Calculations on the RuO2(110)-supported Ir_3 cluster (bare support) (lowest form found, unreacted with the surface) with DFT-PBEsol (remark: the same calculation in r2SCAN+rVV10 missed its lab check; includes a change of the slab's own moment; rests on an intact structure that is metastable against reacting with the surface; the slab's magnetism may be an artefact) yield a single-atom removal energy, referenced to an isolated adatom on the surface of 1.73 eV.